crystal & symmetry & case & theory & nuclear quadrupole coupling constant (NQCC) of gallium-69 [MHz] & local spin population from Voronoi analysis [electrons] \\
\hline
wurtzite GaN & P63mc & Fe on Ga's site next to In on Ga's site, charge 0, spin 5/2, about Cs symmetry, nucleus: Ga with 4 N at 1.94 to 1.95 Å, 3.15 Å from the atom with the most spin, mean of 2 alike & DD-PBE0 on HSE06 geometries & 3.18 & 0.009 \\